DFT results

When Zr₈C₂N₃ (space group C2/m, no. 12) is calculated with r2SCAN, the room-temperature resistivity is 65.0 micro-ohm cm.

When TiNbO₄ (space group I4₁md, no. 109) is calculated with r2SCAN+U, the highest Γ-point phonon frequency without LO–TO splitting is 817 1/cm, the IR intensity ratio I_max/ΣI is 25 %, the integrated intensity of the strongest infrared band is 2786 km/mol per formula unit and the total integrated infrared absorption intensity per unit volume is 160.45 km/mol per Å³.

When CaCoB (space group P4/nmm, no. 129) is calculated with r2SCAN+rVV10, the cell volume per atom is 16.9 Å3/atom.

We ran r2SCAN, of the electrons alone, at long wavelengths on Ga₂SeS (space group P3̄m1, no. 164) and found that its refractive index anisotropy (Δn) is 0.350 and its refraction index is 2.508.

We ran r2SCAN on Ta₂Ni₃Si Laves phase and found that its second-highest principal plasma energy divided by the highest is 0.64, its solar absorptivity of a planar surface is 41 %, its light transmittance τv of a layer of thickness 10 nm under daylight illumination is 22 %, its −ε1/ε2 at 633 nm is 0.02, its reflectivity at 633 nm is 55 % and its polarization contrast in reflectance at 633 nm is 12 points.

When LaHBr₂ (space group P6₃/mmc, no. 194) is calculated with r2SCAN+rVV10, the highest Γ-point phonon frequency without LO–TO splitting is 1019 1/cm, the Raman shift of the strongest line from 120 to 400 cm⁻¹ is 149 1/cm, the absolute Raman efficiency of the dominant line in the 120–400 cm⁻¹ window is 298.7 10⁻⁹ per cm and steradian, the area of the most intense Raman band in the 120–400 cm⁻¹ range as a percentage of the full-spectrum area is 54 % and the differential Raman cross-section per unit volume summed over all non-LO lines between 120 and 400 cm⁻¹ is 358.2 10⁻⁹ per cm and steradian.

We ran r2SCAN on calcite-type aluminum orthoborate (space group R3̄c, no. 167) and found that its BTE-calculated LTC along the a axis at 300 K using r2SCAN is 45.19 W/m-K, its b-axis lattice thermal conductivity at 300 K from the Boltzmann transport equation with r2SCAN is 45.19 W/m-K, its phonon thermal conductivity along the c axis at 300 K from r2SCAN Boltzmann transport calculations is 42.54 W/m-K, its phonon mean free path at which the normalized cumulative κL reaches 0.5 (BTE with r2SCAN, T = 300 K) is 36.5 nm, its Tr(κL)/3 of the isotopically pure material at 300 K (BTE, r2SCAN functional) is 44.93 W/m-K and its four-phonon (4ph) share of scattering among the phonons responsible for heat transport at 300 K from the Peierls–Boltzmann equation in r2SCAN is 3.4 %.

When HgSbAs (space group P3m1, no. 156) is calculated with r2SCAN, from the optical spectrum, the free-carrier plasma energy is 5.03 eV.

We ran PBEsol on Sc7Ge2Te2 (space group Imm2) and found that its fully quasi-harmonic average linear thermal expansivity at 300 K using the PBEsol functional is 13.3 ×10⁻⁶ K⁻¹ and its fraction of the positive contribution to thermal expansion canceled by modes with negative Grüneisen parameters at 300 K (PBEsol) is 0.00 %.

When Zr3InN (space group Cmcm) (spin-orbit: if heavy) is calculated with r2SCAN, the r2SCAN electron-phonon resistivity at 300 K in the lowest-resistivity direction, including any SOC correction is 17.06 micro-ohm cm, the ρ_max/ρ_min over directions (r2SCAN, SOC-corrected where applicable) is 5.38, the phonon-limited resistivity at 77 K from the Ziman formula (r2SCAN, including any spin-orbit correction) is 4.67 micro-ohm cm, the phonon-limited TCR at 300 K (r2SCAN, including any SOC correction) is 0.379 % per K, the electron Drude lifetime τD at T = 300 K from r2SCAN, with spin–orbit correction if any is 11.6 fs and the Drude plasma energy at the r2SCAN level, with any correction for the spin-orbit interaction is 3.55 eV.

When HoMnGe (space group Pnma, no. 62) is calculated with r2SCAN, the formation energy from the elements is -0.71 eV per atom.

We ran HSE06 on HfGeTe₃ (space group Pnma, no. 62) and found that its calculated electronic band gap is 0.55 eV.

When FeCo₃ (space group Pm3̄m, no. 221) is calculated with r2SCAN+DMFT at 600 K with a fixed double counting, the sensitivity of the electrical resistivity to a factor-of-ten decrease in the assumed scattering rate is 31 %, the DMFT power factor in the paramagnetic state at 600 K is 2.6 μW/(cm K²) and the κe(600 K) from paramagnetic DMFT is 38.1 W/m-K.

When PdMoO₄ (space group P1̄, no. 2) is calculated with r2SCAN+U, the crystal density is 5.86 g/cm³ and the energy relative to competing phases is 70 meV per atom.

When BaCu₂Se₂ (space group I4/mmm, no. 139) is calculated with r2SCAN, the bulk modulus B is 62 GPa.

We ran HSE06 on ZnGaPS (space group Pmn2₁, no. 31) and found that its calculated electronic band gap is 2.85 eV.

We ran PBEsol on LiMgPtGe (space group F4̄3m, no. 216) (wavelength: 633, thickness: 10) and found that its polarization contrast in reflectance at 633 nm is 0 points and its a* minus b* in the CIE L*a*b* colour space is 15.1.

We ran Meep, on r2SCAN with the gap of HSE06 on CaAlGeH (space group P4/nmm, no. 129) and found that its ER of the wire-grid polarizer (WGP) at 193 nm is 10.1 dB and its TM transmittance of the wire-grid polarizer at 193 nm is 27 %.

When the (100) surface of Sc₄Zn (space group C2/m, no. 12) is calculated with PBEsol, the surface energy γ is 1.34 J m⁻².

When TmTaB₄ (space group Pbam, no. 55) is calculated with r2SCAN, the cell volume per atom is 10.7 Å3/atom.

We ran r2SCAN on SrWN₃ (space group P1, no. 1) and found that its bulk modulus B is 114 GPa.

When the (111) surface of TaNb4Ge3 (space group I4/mcm) is calculated with r2SCAN, the vacuum work function is 4.23 eV.

We ran r2SCAN on Mn2CoGa (space group Imm2) and found that its shear elastic modulus is 77 GPa and its Young's modulus is 190 GPa.

We ran HSE06 on Cu₂CdIn₂Se₅ (space group Cm, no. 8) and found that its calculated electronic band gap is 0.61 eV.